Simulation summary

crystal  space group  functional  absorption of a small sphere in water (400 to 700 nm) [μm²/μm³]  absorption of a small sphere in water (700 to 1350 nm) [μm²/μm³]
Th₇Ir₃  P6₃mc  r²SCAN  17  3.0